Simulation summary

With DFT-r2SCAN, we obtain for SnPO3 [No. 14] (window: 120 400) a differential Raman cross-section per unit volume of the most intense peak between 120 and 400 cm⁻¹ of 25.3 10⁻⁹ per cm and steradian, a combined scattering efficiency of all Raman peaks from 120 to 400 cm⁻¹ (longitudinal optical phonons omitted) of 83.0 10⁻⁹ per cm and steradian, an integrated intensity of the strongest Raman peak between 120 and 400 cm⁻¹ relative to the whole spectrum of 9 % and a frequency of the highest optical mode at q = 0 neglecting LO–TO splitting of 1115 cm^-1.